Calculated properties

Crystal	Symmetry	Theory	Result
Ba4C4F2MgN8	P21/c, No. 14	DFT-r2SCAN	electron-polaron mass m_pol 6.9 mₑ
Mg2MoN4Sr	Pmn21, No. 31	DFT-r2SCAN	electron-polaron mass m_pol 4.5 mₑ
Au2O11Se4	C2/c, No. 15	DFT-r2SCAN	electron-polaron mass m_pol 3.4 mₑ
lead magnesium tungstate (Pb2MgWO6)	Pnma, No. 62	DFT-r2SCAN	electron-polaron mass m_pol 6.0 mₑ
AsO4Zr	Cm, No. 8	DFT-r2SCAN	electron-polaron mass m_pol 2.7 mₑ
ordered Hf0.875Zr0.125O2	I-4m2, No. 119	DFT-r2SCAN	electron-polaron mass m_pol 3.0 mₑ
N6ScW2Y	C2/c, No. 15	DFT-r2SCAN	electron-polaron mass m_pol 1.8 mₑ; m_pol (holes) 1.4 mₑ
P2Se3	P21/c	r²SCAN+rVV10 and r²SCAN	electron-polaron mass m_pol 1.1 mₑ; m_pol (holes) 1.5 mₑ